Er1 Pt2 Si2 (I4/mmm), (112)-oriented surface by r²SCAN => work function φ 4.5 eV